1. Mg0.75Mn0.25CuSb (F-43m), random alloy: r²SCAN ΔEf -0.28 eV atom⁻¹